DFT results

Compound; Space group; Method; X-ray linear dichroism (XLD) at the sulfur K edge [Mb]; BSE depth of the lowest-energy S K-edge XAS peak below the CBM [eV]
ordered Cd0.25Zn0.75S; #215; BSE on r²SCAN; 0.00; -1.1
AgPtPS2; Cmc21; BSE on r²SCAN; 0.26; -0.1
Cu2ZnIn2S5; #8; BSE on r²SCAN; 0.40; -0.8
Cu2ZnSiTeS3; #8; BSE on r²SCAN; 0.31; -0.6